DFT results

| Compound | Symmetry | System | Theory | Result | experiment |
|---|---|---|---|---|---|
| GaS | - | sheet | LDA | in-plane ⟨Y2D⟩ 90.30 N/m | - |
| Pb2SnNb3O9 | P-3m1, trigonal | - | PBEsol | density of states within about 0.4 eV of the Fermi energy 0.358 states/eV per atom; polycrystalline shear modulus in the Voigt-Reuss-Hill approximation 35.95 GPa; polycrystalline Young's modulus (Hill) 101.6 GPa; stiffness matrix element C11 246.5 GPa; stiffness matrix element C12 151.9 GPa; stiffness matrix element C13 188.0 GPa | - |
| IrPtGeSi | P21/m | -1.5% uniaxial strain along [010] | PBEsol | lattice parameter a 5.469 Å; b-axis lattice constant 3.560 Å; lattice constant c 6.204 Å; theoretical density 13.42 g cm⁻³; avg. NN distance rNN 2.423 Å; minimum distance from Pt to its nearest neighbors 2.444 Å | - |
| Cu2ScGaO4 | P-3m1, trigonal | - | r2SCAN | mean atomic volume 11.8 Å³ per atom | - |
| Sc5Al2N7 | R-3m, rhombohedral | uniaxial [0001] strain of +2% | PET-MAD-S 1.6 (machine-learned potential) | strain energy per atom 5.678 meV atom⁻¹; uniaxial tensile stress (negative in compression) 8.844 GPa | - |
| aluminum antimonide | - | - | PBE | theoretical density 4.081 g cm⁻³; avg. NN distance rNN 2.699 Å; lattice parameter a 6.232 Å; average nearest-neighbor distance at the 4-coordinate Sb site 2.699 Å | density 4.26 g/cm³ (300 K), a = 6.136 Å (sphalerite, 298 K) |
| Sb2Se2Te | - | 2D slab, biaxial in-plane strain ε = -0.8% | PBE+D3(BJ) | hole conductivity effective mass (directional harmonic mean) 0.395 mₑ | - |
| Tl2CO | P3m1, trigonal | - | PBEsol | calculated band-gap energy 0.00 eV | - |